Calculated properties

With r²SCAN, we obtain for Mg4VN4 (P-1) a nearest-neighbour V–N distance of 1.79 Å and a nearest-neighbour Mg–N distance of 2.06 Å.
With r²SCAN+rVV10, we obtain for K3Ca2US6 (C2/m) a nearest-neighbour U–S distance of 2.64 Å, a nearest-neighbour Ca–S distance of 2.84 Å and a nearest-neighbour K–S distance of 3.13 Å.
With r²SCAN, we obtain for Ga4IrRu2Sr (R-3m, #166) a nearest-neighbour Ir–Ga distance of 2.54 Å, a nearest-neighbour Ru–Ga distance of 2.56 Å and a nearest-neighbour Sr–Ga distance of 3.21 Å.
With r²SCAN, we obtain for IrNp3O12Rb2 (R-3m, #166) a nearest-neighbour Ir–O distance of 1.96 Å, a nearest-neighbour Np–O distance of 2.00 Å and a nearest-neighbour Rb–O distance of 3.33 Å.